DFT results

| compound | symmetry | case | theory | remark | result |
|---|---|---|---|---|---|
| cadmium sulfide | #216 | in tension along [110], other stresses relaxed | DFT-r2SCAN | - | E$_{strain}$ at tensile strain ε = 1% 0.4 meV per atom; E$_{strain}$ at tensile strain ε = 2.5% 2.4 meV per atom; E$_{strain}$ at tensile strain ε = 5% 9.1 meV per atom; E$_{strain}$ at tensile strain ε = 7.5% 19.6 meV per atom; E$_{strain}$ at tensile strain ε = 10% 33.1 meV per atom; E$_{strain}$ at tensile strain ε = 12.5% 49.0 meV per atom |
| zirconium carbide | #225 | in shear on (111) along [11-2], other stresses relaxed | DFT-r2SCAN | past the first instability in r2SCAN | E$_{strain}$ at shear strain γ = 38.5% 919.8 meV per atom; E$_{strain}$ at shear strain γ = 42% 1058.8 meV per atom; E$_{strain}$ at shear strain γ = 45.5% 1201.2 meV per atom; E$_{strain}$ at shear strain γ = 49% 1341.6 meV per atom; E$_{strain}$ at shear strain γ = 52.5% 1483.2 meV per atom |
| TiAl3 | I4/mmm | D022 structure, in tension along [001], other stresses relaxed | DFT-r2SCAN | past the first instability in r2SCAN | E$_{strain}$ at tensile strain ε = 22.5% 373.7 meV per atom; E$_{strain}$ at tensile strain ε = 25% 438.4 meV per atom; E$_{strain}$ at tensile strain ε = 27.5% 503.7 meV per atom; E$_{strain}$ at tensile strain ε = 30% 568.9 meV per atom; E$_{strain}$ at tensile strain ε = 32.5% 633.1 meV per atom |
| tungsten | #229 | ordered alloy formed by replacing 1 out of every 16 W atoms with Ta, neutral W15Ta cell of symmetry Pm-3m, in tension along [100], other stresses relaxed | DFT-r2SCAN | - | E$_{strain}$ at tensile strain ε = 1% 2.2 meV per atom; E$_{strain}$ at tensile strain ε = 2.5% 13.4 meV per atom; E$_{strain}$ at tensile strain ε = 5% 49.5 meV per atom; E$_{strain}$ at tensile strain ε = 7.5% 102.0 meV per atom; E$_{strain}$ at tensile strain ε = 10% 166.8 meV per atom; E$_{strain}$ at tensile strain ε = 12.5% 237.9 meV per atom |
| Co | Fm-3m | in shear on (111) along [1-10], other stresses relaxed | DFT-PBEsol | - | E$_{strain}$ at shear strain γ = 1.4% 0.6 meV per atom; E$_{strain}$ at shear strain γ = 3.5% 3.6 meV per atom; E$_{strain}$ at shear strain γ = 7% 13.3 meV per atom; E$_{strain}$ at shear strain γ = 10.5% 27.5 meV per atom; E$_{strain}$ at shear strain γ = 12.2% 35.7 meV per atom; E$_{strain}$ at shear strain γ = 14% 44.4 meV per atom |
| germanium telluride | #160 | polar rhombohedral structure, in shear on (0001) along [-12-10], other stresses relaxed | DFT-r2SCAN | - | E$_{strain}$ at shear strain γ = 1.4% 0.3 meV per atom; E$_{strain}$ at shear strain γ = 3.5% 1.9 meV per atom; E$_{strain}$ at shear strain γ = 4.4% 2.9 meV per atom; E$_{strain}$ at shear strain γ = 5.2% 4.0 meV per atom; E$_{strain}$ at shear strain γ = 5.7% 4.6 meV per atom |